Crystal  Symmetry  Functional  Mean atomic volume [Å^3/atom]
CsTlTi4V6O24  P21  r²SCAN+U  15.5
AlVO4  Cmcm  DFT-r2SCAN  10.7